Computed values

- Mo1 Se1 Te1, freestanding sheet: PET-OMat-S (machine-learned potential) (remark: doubtful: the cell and its end members may not have kept one structure) mixing energy relative to isostructural MoTe₂ and MoSe₂ sheets 10.22 meV/atom